First-principles data

According to r²SCAN+rVV10, Co₃MoSi₈ (space group Cmmm) has a density of states within about 0.4 eV of the Fermi level of 0.422 states/eV per atom.